First-principles data

| Crystal | Space group | System | Theory | Remark | Result |
|---|---|---|---|---|---|
| tetragonal LaSi2 | No. 141 | stoichiometric composition | r2SCAN + transition-state theory with r2SCAN vibrations | this method missed its lab check on diffusion in compounds; leaves out a mechanism that could be faster; a lower path may exist | Arrhenius activation energy of the c-axis mass-transport diffusion coefficient of complete formula units (not a tracer coefficient) at 300 °C 3.35 eV; log10 D_c of whole formula units (D_c in cm²/s, net transport along c, not tracer) at 100 °C -45.3; log10 D_c of whole formula units (D_c in cm²/s, net transport along c, not tracer) at 300 °C -29.5; log10 D_c of whole formula units (D_c in cm²/s, net transport along c, not tracer) at 400 °C -25.1; D_0 for net transport of whole formula units (not tracer), ∥ c 1 cm²/s; pressure-derived activation volume V_a of the formula-unit mass-transport diffusivity (non-tracer), along [001] 1.87 atomic volumes |
| orthorhombic TiSi2 | No. 70 | at stoichiometry, cell setting with a < b < c | RPBE + transition-state theory with r2SCAN vibrations | the same calculation in r2SCAN missed its lab check on diffusion in compounds; leaves out a mechanism that could be faster; a lower path may exist | Arrhenius activation energy of the c-axis mass-transport diffusion coefficient of complete formula units (not a tracer coefficient) at 300 °C 4.72 eV; log10 D_c of whole formula units (D_c in cm²/s, net transport along c, not tracer) at 100 °C -61.9; log10 D_c of whole formula units (D_c in cm²/s, net transport along c, not tracer) at 300 °C -39.7; log10 D_c of whole formula units (D_c in cm²/s, net transport along c, not tracer) at 400 °C -33.6 |